Task: estimate the rev-vdW-DF2 result for surface-bound Ru(c-CCH2CH2CHCHCH2CH2CH) on Ru (0001).
Answer: minimum Ru(ads)-Ru(surf) bond distance 2.40 Å, shortest C-Ru distance (adsorbate C, surface Ru) 2.08 Å, shortest H-Ru distance (adsorbate H, surface Ru) 1.99 Å, longest Ru–C bond in the adsorbed species 2.26 Å, largest C-C bond length inside the adsorbate 1.56 Å and C–H bond distance in the adsorbate 1.17 Å